With ωB97M-V/C-PCM//B3LYP-D4, we obtain for the reaction HF + Si(OSiH3)4 → SiF(OSiH3)3 + SiH3(OH) in aqueous solution (undissociated molecules at 1 mol/L in pure water, no explicit solvent) (remark: checked against only a few measurements) a G(products) − G(reactants) at 25 °C of -21.8 kJ/mol.

With LC-ωPBE-D3(BJ)/SMD//B3LYP-D4, we obtain for the reaction HCl + Si(OH)(OSiH3)3 → SiH3(OH) + SiCl(OH)(OSiH3)2 in aqueous solution (undissociated molecules at 1 mol/L in pure water, no explicit solvent) (remark: checked against only a few measurements) a G(products) − G(reactants) at 25 °C of 17.9 kJ/mol.

Calculations on the reaction H2O + SiCl(OSiH3)3 → SiH3(OH) + SiCl(OH)(OSiH3)2 in aqueous solution (undissociated molecules at 1 mol/L in pure water, no explicit solvent) with r2SCAN-D4/SMD//B3LYP-D4 (remark: checked against only a few measurements) yield a G(products) − G(reactants) at 25 °C of 6.4 kJ/mol.

With r2SCAN-D4/SMD//B3LYP-D4, we obtain for the aqueous reaction HCl + Sc(OH)2(OScF(OH)(H2O))(H2O) → ScFCl(OH)(H2O) + Sc(OH)3(H2O) (undissociated molecules at 1 mol/L in pure water, no explicit solvent) (remark: checked against only a few measurements) a G(products) − G(reactants) at 25 °C of -25.3 kJ/mol.

Calculations on the reaction SiCl4 + H2O → HCl + SiCl3(OH) in aqueous solution (undissociated molecules at 1 mol/L in pure water, no explicit solvent) with PBE0-D3(BJ)/SMD//B3LYP-D4 (remark: checked against only a few measurements) yield a G(products) − G(reactants) at 25 °C of -20.6 kJ/mol.

With ωB97M-V/SMD//B3LYP-D4, we obtain for the aqueous reaction H2SO4 + Si(OH)(OSiH3)3 → H2O + Si(OSiH3)3(OS(O)2(OH)) (undissociated molecules at 1 mol/L in pure water, no explicit solvent) (remark: checked against only a few measurements) a G(products) − G(reactants) at 25 °C of 18.0 kJ/mol and an electronic reaction energy ΔE of -4.4 kJ/mol.

Calculations on the formation of SiF(OH)3 and Ti(OH)4 from HF and Ti(OH)3(OSi(OH)3) in an aqueous medium (undissociated molecules at 1 mol/L in pure water, no explicit solvent) with r2SCAN-D4/SMD//B3LYP-D4 (remark: checked against only a few measurements; the continuum hydrates HF too weakly) yield a G(products) − G(reactants) at 25 °C of -32.6 kJ/mol.

With DLPNO-CCSD(T)/CBS//B3LYP-D4 plus ωB97M-V/SMD solvation, we obtain for the aqueous reaction NH3 + Al(OH)2(NHAl(OH)2(H2O))(H2O) → Al(OH)2(NH2)(H2O) + Al(OH)2(NH2)(H2O) (undissociated molecules at 1 mol/L in pure water, no explicit solvent) (remark: checked against only a few measurements) a G(products) − G(reactants) at 25 °C of -63.9 kJ/mol.